Simulation summary

non-crystalline In–Ga–Zn oxide with [In]:[Ga]:[Zn] = 2:1:1, Zn atom (bonded to 4 O at 1.94 to 2.02 Å), defect-free, melt-quenched sample 6 by LAK on r²SCAN geometries (remark: such values missed their lab check; a learned potential made the glass) → quadrupole coupling C_Q of ⁶⁷Zn -15.6 MHz
the gas-phase ion-pair formation e⁻ + PtO(OH) → Pt(OH)⁺ + O⁻ + e⁻ by B2GP-PLYP-D3(BJ)//ωB97X-D3(BJ) (remark: not checked against measurements; spin-contaminated) → thermochemical threshold energy at 0 K 12.16 eV
β-Si3N4(0001) with 6.0 Si-H and 6.0 NH per nm², butanethiol adsorbed, 1.50 nm² cell by transition-state theory on r²SCAN+rVV10 (remark: not checked against measurements) → Arrhenius activation energy of molecular desorption (250 °C) 0.44 eV, log10 of the prefactor of molecular desorption in s⁻¹ (250 °C) 16.7, log10 of the rate constant of molecular desorption in s⁻¹ (150 °C) 11.3, log10 of the rate constant of molecular desorption in s⁻¹ (250 °C) 12.4, log10 of the rate constant of molecular desorption in s⁻¹ (350 °C) 13.0
Y-doped wurtzite AlN with Y on 33.3% of cation sites, (0001) layer biaxially strained by -3%, one quasi-random Al32Y16N48 structure, one polar domain by DFT (PBEsol) (remark: not checked against measurements) → elastic constant C11 246 GPa, elastic constant C12 134 GPa, elastic constant C13 130 GPa, elastic constant C33 262 GPa, elastic constant C44 47 GPa
α-quartz silicon dioxide (P3_221, #154), silicon-site copper (Cu(Si)), spin-polarized, total moment 2 μB at charge state -1 and 1 μB at charge state -2 by DD-r²SCAN → mass-weighted displacement ΔQ between the charge states (-1/-2) 2.51 amu^½ Å, largest displacement of an atom between the charge states (-1/-2) 0.24 Å
gaseous GaMeF, name: fluoro(methyl)gallium by CCSD(T)//ωB97X-D3(BJ) (remark: not checked against measurements) → vertical ionization energy 8.35 eV, adiabatic ionization energy 7.30 eV, vertical electron affinity 1.35 eV, adiabatic electron affinity 1.68 eV, anion vertical detachment energy 1.93 eV
gas-phase NiCl2⁺ production via e⁻ + NiCl2(NH3) → NiCl2⁺ + NH3 + 2e⁻ by r²SCAN-D4//ωB97X-D3(BJ) (remark: not checked against measurements; a ground state's spin is unsure) → thermochemical threshold energy at 0 K 12.52 eV
aqueous complex formation ([Hg(H2O)6]^2+ + C2O4^2- = [Hg(C2O4)(H2O)3] + 3 H2O), ligand, in any protonation state: oxalate by LC-ωPBE-D3(BJ)/SMD//B3LYP-D4 with no outer waters (remark: the same calculation in ωB97M-V/SMD missed its lab check; the method's mean absolute error on like measurements is 8.8 log units) → log10 of the binding constant at 25 °C 15.6
C-for-Si substitution at the (114)[1-10] symmetric tilt grain boundary in WSi2 with the C11b structure, solute concentration at the boundary of 1 atom/0.82 nm² by DFT (PBEsol) (remark: not checked against measurements) → segregation energy from a substitutional site in bulk WSi2 (negative if bound) (most stable site) -2.38 eV
wurtzite AlN (P63mc), V migration by the interstitial mechanism, path: the lowest for long-range travel within one plane, charge +2 by DFT (PBEsol) (remark: depends on the cell's size; a rival form or path lies close; not checked against measurements) → migration volume (positive if pressure raises the barrier) 5.3 Å³
underdense amorphous InGaZnO4 of density 5.24 g/cm³, In atom (bonded to 5 O at 2.01 to 2.51 Å), defect-free, melt-quenched sample 6 by r2SCAN meta-GGA (remark: such values missed their lab check, which had only other elements; a learned potential made the glass) → quadrupole coupling C_Q of ¹¹⁵In 284 MHz, field-gradient asymmetry η 0.32
2H-WS2 (P63/mmc) with Ta on 2% of the W sites (3.7×10²⁰ cm⁻³), bulk layered crystal, periodic array of neutral dopants, at the undoped r2SCAN+rVV10 lattice, no spin-orbit coupling by r²SCAN on r²SCAN+rVV10 geometries (remark: not checked against measurements) → energy of the conduction valley at 0.25 of the way from K to H relative to the band edge (undoped host) 0.169 eV, change on doping in the energy of the conduction valley at 0.25 of the way from K to H relative to the band edge 0.005 eV
a shorted capacitor of polar (Pca21) Hf0.5Zr0.5O2 (111) between Ru(0001) electrodes, 6 cation planes thick, ordered alloy, hcp Ru strained to fit the film, abrupt single-domain model, polarization counted from cubic fluorite, with 1/2 F added for each outermost cation at its top interface by PBEsol with a finer k-mesh on r²SCAN+rVV10 geometries (remark: not checked against measurements) → energy difference between the polarities (polarized up minus down) -0.31 J/m²
pair of neutral H and Na atoms in vacuum, state: lowest found, energy reference: free atoms by scalar-relativistic Hartree-Fock (remark: not checked against measurements) → interaction energy (0.25 Å apart) 182.7 eV, interaction energy (0.3 Å apart) 120.8 eV, interaction energy (0.35 Å apart) 83.17 eV, interaction energy (0.4 Å apart) 59.51 eV, interaction energy (0.45 Å apart) 44.19 eV, interaction energy (0.5 Å apart) 34.00 eV
Mo(110) without adsorbates, one impact of a neutral 15 eV Ar atom, incident along the normal, aimed at a point 0.1 Å from the middle of the widest gap between the top atoms, on a line that passes 1.56 Å from Mo at the top and 1.72 Å from Mo at the top, slab at 0 K by r²SCAN molecular dynamics (remark: one trajectory, not a mean) → kinetic energy of the atoms that stay (at the run's end, after 211 fs) 5.65 eV, gain in potential energy (at the run's end, after 211 fs) 5.11 eV, energy carried off by the damping that stands for the surrounding solid (at the run's end, after 211 fs) 1.23 eV
polar orthorhombic (Pca21) ZrO2 with N on 3.12% of the anion sites and compensating vacancies on 1.56% of the O sites, (001) film at 0% biaxial strain, Zr32O61N2 cell, single domain, axis 1 the long one and 3 along the polarization as counted from fluorite by r2SCAN meta-GGA (remark: not checked against measurements) → piezoelectric constant e33 -1.10 C/m², piezoelectric constant e31 -1.57 C/m², piezoelectric constant e32 -1.65 C/m², piezoelectric constant e15 -0.23 C/m², piezoelectric constant e24 0.70 C/m²